DFT results

monoclinic Tl2Sc2HfTe6 in C2/m / r²SCAN+rVV10 / Hf–Te nearest-neighbor distance 2.89 angstrom / Sc–Te nearest-neighbor distance 2.92 angstrom / Tl–Te nearest-neighbor distance 3.37 angstrom
tetragonal YPd2Al9 in I41/amd / r²SCAN / Pd–Al nearest-neighbor distance 2.60 angstrom / Y–Al nearest-neighbor distance 3.31 angstrom
Zr3ZnAl in Cmcm / r²SCAN / Zr–Al nearest-neighbor distance 2.92 angstrom / Zr–Zn nearest-neighbor distance 2.92 angstrom
orthorhombic KPuTeCl2 in Cmcm / r²SCAN+rVV10 / Pu–Cl nearest-neighbor distance 2.68 angstrom / K–Cl nearest-neighbor distance 3.13 angstrom / Pu–Te nearest-neighbor distance 3.14 angstrom
YInBi in I4/mmm / r²SCAN+rVV10 / Y–Bi nearest-neighbor distance 3.19 angstrom / Y–In nearest-neighbor distance 3.21 angstrom
orthorhombic Hf2PdN in Cmcm / r²SCAN / Hf–N nearest-neighbor distance 2.23 angstrom / smallest palladium–palladium separation d_min 2.71 angstrom
monoclinic Sr2Au2Al in C2/m / r²SCAN / Au–Al nearest-neighbor distance 2.58 angstrom / Sr–Au nearest-neighbor distance 3.21 angstrom
trigonal BaMg5Bi4 in P-3m1 / r²SCAN+rVV10 / Mg–Bi nearest-neighbor distance 2.92 angstrom / Ba–Bi nearest-neighbor distance 3.53 angstrom